DFT results

When Fe5Ir3 in Cmmm is calculated with r2SCAN, the density is 13.46 g/cm³, the energy above competing phases is 11 meV/atom, the cohesive energy is 5.76 eV/atom and the states at Fermi level is 0.30 per eV per atom. We ran r2SCAN+rVV10 on the tin selenide Sn5Se6 in C2/m, no. 12 and found that its density is 5.82 g/cm³, its energy above competing phases is 91 meV/atom, its cohesive energy is 3.40 eV/atom and its states at Fermi level is 0.34 per eV per atom. We ran r2SCAN on C2H7B7P2ICl in P21/c, no. 14 and found that its density is 1.91 g/cm³, its energy above competing phases is 198 meV/atom and its cohesive energy is 4.37 eV/atom. We ran r2SCAN on intermetallic Zr8FeRh3 in C222, no. 21 and found that its density is 7.69 g/cm³, its energy above competing phases is 37 meV/atom, its cohesive energy is 5.97 eV/atom and its states at Fermi level is 1.17 per eV per atom. When LiCoCrO4 in C2/c is calculated with r2SCAN+U, the density is 4.60 g/cm³. We ran r2SCAN on intermetallic Th3Mg2Zn9 in Immm, no. 71 and found that its density is 8.11 g/cm³, its energy above competing phases is 5 meV/atom, its cohesive energy is 2.75 eV/atom and its states at Fermi level is 0.44 per eV per atom. We ran r2SCAN+rVV10 on pyroxene-type BiGaO3 and found that its density is 7.93 g/cm³, its energy above competing phases is 16 meV/atom and its cohesive energy is 4.57 eV/atom. We ran r2SCAN on the potassium cadmium phosphide K4CdP2 in R-3m, no. 166 and found that its density is 2.17 g/cm³, its energy above competing phases is -68 meV/atom and its cohesive energy is 2.08 eV/atom. We ran r2SCAN+rVV10 on the samarium indium sulfide Sm4InS2 in Cmcm, no. 63 and found that its density is 6.94 g/cm³, its energy above competing phases is 4 meV/atom and its states at Fermi level is 0.57 per eV per atom. When Na2Ca2Ta3O10 in I4/mmm is calculated with r2SCAN, the density is 6.21 g/cm³, the energy above competing phases is 73 meV/atom, the cohesive energy is 6.42 eV/atom and the states at Fermi level is 0.09 per eV per atom. When chalcopyrite magnesium silicon arsenide in I-42d, no. 122 is calculated with r2SCAN+rVV10, the density is 3.62 g/cm³, the energy above competing phases is -21 meV/atom and the cohesive energy is 3.60 eV/atom. We ran r2SCAN+rVV10 on the nickel silicide Ni5Si in Cmmm, no. 65 and found that its density is 8.59 g/cm³, its energy above competing phases is 29 meV/atom, its cohesive energy is 5.17 eV/atom and its states at Fermi level is 0.82 per eV per atom. When the barium niobium vanadium oxide Ba2NbVO6 in I4/mmm, no. 139 is calculated with r2SCAN, the density is 6.46 g/cm³, the energy above competing phases is 4 meV/atom, the cohesive energy is 6.34 eV/atom and the states at Fermi level is 0.20 per eV per atom. When the aluminum vanadium oxide Al4V2O9 in P-3c1, no. 165 is calculated with r2SCAN+U, the density is 4.31 g/cm³ and the energy above competing phases is 36 meV/atom. When Ba4BiAsO in I4mm, no. 107 is calculated with r2SCAN+rVV10, the density is 5.74 g/cm³, the energy above competing phases is -5 meV/atom and the cohesive energy is 4.25 eV/atom. When the lanthanum copper nickel oxide LaCu3Ni4O12 in Im-3, no. 204 is calculated with r2SCAN, the density is 6.68 g/cm³, the energy above competing phases is -17 meV/atom, the cohesive energy is 4.71 eV/atom and the states at Fermi level is 0.17 per eV per atom. When the strontium vanadium oxide SrV4O10 in P-1, no. 2 is calculated with r2SCAN+U, the density is 3.89 g/cm³ and the energy above competing phases is -8 meV/atom. We ran r2SCAN+rVV10 on indium monotelluride-II (no spin) and found that its density is 6.79 g/cm³, its cohesive energy is 2.97 eV/atom and its states at Fermi level is 0.445 per eV per atom. Experimentally, InTe (I4/mcm) has a density of 6.29 g/cm³ (298 K). When K3NaRu2O8 in P-3m1 is calculated with r2SCAN, the density is 3.38 g/cm³, the energy above competing phases is 26 meV/atom and the cohesive energy is 4.24 eV/atom. When the hafnium lead carbide Hf3PbC2 in P63/mmc, no. 194 is calculated with r2SCAN, the density is 13.20 g/cm³, the energy above competing phases is -17 meV/atom, the cohesive energy is 7.06 eV/atom and the states at Fermi level is 0.25 per eV per atom. We ran r2SCAN+rVV10 on silicon ditelluride in P21/c, no. 14 and found that its density is 4.66 g/cm³, its energy above competing phases is 7 meV/atom and its cohesive energy is 3.35 eV/atom. Experiment gives SiTe2 (CdI2 type, P-3m1) a density of 4.39 g/cm³ (pycnometry). When HfZr2N4 in Cmcm is calculated with r2SCAN, the density is 8.14 g/cm³, the energy above competing phases is 59 meV/atom and the cohesive energy is 7.04 eV/atom. We ran r2SCAN+rVV10 on Ca4Sb2Te in I-42d, no. 122 and found that its density is 4.20 g/cm³, its energy above competing phases is -21 meV/atom and its cohesive energy is 3.86 eV/atom. When the strontium cerium hydride SrCeH4 in P4/mmm, no. 123 is calculated with PBEsol, the density is 4.46 g/cm³, the energy above competing phases is 50 meV/atom and the states at Fermi level is 0.90 per eV per atom.